{"formula": "In4AsP3S8Se8", "sg": "C2", "xc": "DFT-HSE06", "remark": "doubtful: it includes the strain energy of another functional's geometry", "ΔE_mix vs. C2 InPS2Se2 and C2 InAsS2Se2 [meV/atom]": 0.561}